| crystal | space group | functional | result | measured |
|---|---|---|---|---|
| rhombohedral bismuth iodide | R-3, No. 148 | r2SCAN+D4 | density 5.54 g/cc; energy relative to the most stable decomposition products -141 meV/atom | density 5.778 g/cm³ (293 K) |
| BaYAgSe3 | Cmcm | r2SCAN+rVV10 | density 5.92 g/cc; energy relative to the most stable decomposition products -22 meV/atom; cohesive energy (E_coh) 4.79 eV atom⁻¹ | - |
| sodium calcium gold oxide (Na5Ca5Au2O4) | R-3m, No. 166 | r²SCAN | density 3.79 g/cc; energy relative to the most stable decomposition products 104 meV/atom; cohesive energy (E_coh) 3.79 eV atom⁻¹; density of states at the Fermi level 0.21 per eV per atom | - |
| Ta2SiTe2 | R3m, No. 160 | GGA-PBEsol | density 9.77 g/cc; density of states at the Fermi level 0.42 per eV per atom | - |
| Sr2CeO4 | Pbam | r²SCAN | density 5.51 g/cc; energy relative to the most stable decomposition products -36 meV/atom; cohesive energy (E_coh) 6.04 eV atom⁻¹ | - |
| K2HfS2F2 | C2/c, No. 15 | r2SCAN+rVV10 | density 3.86 g/cc; energy relative to the most stable decomposition products 63 meV/atom; cohesive energy (E_coh) 4.94 eV atom⁻¹ | - |
| AlSiS4 | C2/m, No. 12 | r²SCAN | density 2.28 g/cc; energy relative to the most stable decomposition products 83 meV/atom; cohesive energy (E_coh) 4.16 eV atom⁻¹ | - |
| 1T-platinum(IV) sulfide | P-3m1, No. 164 | r²SCAN | density 7.03 g/cc; cohesive energy (E_coh) 4.31 eV atom⁻¹ | density 7.66 g/cm³ (hexagonal, powder), cohesive energy 4.25 eV per atom (heats of formation) |
| Li4PdHg2Cd intermetallic | R3m, No. 160 | r²SCAN | density 7.80 g/cc; energy relative to the most stable decomposition products 32 meV/atom; cohesive energy (E_coh) 1.90 eV atom⁻¹; density of states at the Fermi level 0.34 per eV per atom | - |
| Li8BaAu intermetallic | Pmmm, No. 47 | r2SCAN+rVV10 | density 2.80 g/cc; energy relative to the most stable decomposition products 58 meV/atom; cohesive energy (E_coh) 2.00 eV atom⁻¹; density of states at the Fermi level 0.52 per eV per atom | - |
| calcium magnesium nitride (Ca2MgN2) | Cmc21, No. 36 | r2SCAN+rVV10 | density 3.01 g/cc; energy relative to the most stable decomposition products 51 meV/atom; cohesive energy (E_coh) 4.13 eV atom⁻¹ | - |
| cesium copper telluride (CsCu3Te3) | Pm-3n, No. 223 | r2SCAN+rVV10 | density 6.15 g/cc; cohesive energy (E_coh) 3.35 eV atom⁻¹; density of states at the Fermi level 0.582 per eV per atom | - |